{"formula": "Co3 Hf1 In3 Ir3 Lu2", "sg": "Imm2, orthorhombic", "xc": "r2SCAN", "remark": "not the ground state", "mean distance from Hf to its 8 nearest neighbours [Å]": 2.732}
{"formula": "intermetallic Hf2TiRu3Al6", "sg": "Imm2, orthorhombic", "xc": "PBEsol", "mean distance from Hf to its 8 nearest neighbours [Å]": 2.736}